Computed values

F-43m ZnTe(110) on I-42d CuInSe2(110)
functional: r2SCAN+rVV10
remark: this method missed its lab check
conduction band offset (ZnTe relative to CuInSe2): 1.37 eV

tetragonal CuGaSe2 (110)/cubic AlAs (110) junction
functional: HSE
remark: this method missed its lab check
conduction band offset (CuGaSe2 relative to AlAs): -0.46 eV

cubic GaSb (100)/cubic InAs (100) junction, coincidence cell 3
functional: HSE
remark: this method missed its lab check
conduction band offset (GaSb relative to InAs): 0.97 eV
experiment: the interface of GaSb with InAs: conduction band offset 0.88 eV (in size)

cubic GaP (110)/cubic Si (110) junction
functional: r2SCAN+rVV10 with dielectric-dependent hybrid r2SCAN band edges
remark: this method missed its lab check
conduction band offset (GaP relative to Si): 0.71 eV
experiment: the interface of Si with GaP: conduction band offset 0.33 eV (in size, (110) face, amorphous or crystalline Si on GaP(110), photoemission)